Computed values

| Crystal | Space group | Theory | Result |
|---|---|---|---|
| AuNiCaSi2 | I-4m2, tetragonal | GGA-PBEsol | lowest optical phonon at the zone centre (negative if imaginary) 91.61 cm⁻¹ |
| SiGe | P-6m2, hexagonal | GGA-PBEsol | lowest optical phonon at the zone centre (negative if imaginary) 66.98 cm⁻¹; lattice thermal conductivity across the c axis at 300 K 79.86 W/(m K); mean lattice thermal conductivity at 300 K with a single isotope of each element 85.76 W/(m K) |